Calculated properties

ZnCd5S2Te4 (P3m1) by DFT (PBEsol) -> lowest optical phonon at the zone centre (negative if imaginary) 18.49 cm⁻¹, mean lattice thermal conductivity at 300 K 2.875 W/(m K), lattice thermal conductivity across the c axis at 300 K 3.242 W/(m K), mean lattice thermal conductivity at 300 K with a single isotope of each element 2.914 W/(m K)
LaIn2BiTe4 (P2/m), +1.2% biaxial strain in the (001) plane by r2SCAN meta-GGA -> energy relative to the unstrained cell 1.464 meV/atom, mean in-plane stress, positive in tension 0.539 GPa
Cu$_{2}$ZnSnSe$_{3}$Te (Cm, monoclinic), +2.4% biaxial strain in the (001) plane, other dimensions held by r2SCAN meta-GGA -> mean distance to the nearest neighbour 2.501 Å, shortest distance from Zn to its first shell of neighbours 2.519 Å, longest distance from Zn to its first shell of neighbours 2.682 Å
Mo$_{4}$Al$_{3}$Pt (Fmm2, orthorhombic) by PBEsol+DMFT -> largest lasting moment of a d shell in the paramagnet 0.121 μB, largest instantaneous moment of a d shell 1.747 μB, mass enhancement of the quasiparticles 1.099